hexagonal ordered Hf<sub>0.5</sub>Ti<sub>0.5</sub>Ni<sub>2</sub>Al [#187] by DFT (r2SCAN) → modulus of rigidity (G) 70.7 GPa, modulus of elasticity 186 GPa, transverse contraction ratio 0.32, volumetric mass density 7.85 g cm⁻³, bulk modulus −V(∂P/∂V) 170 GPa, universal elastic anisotropy index 0.32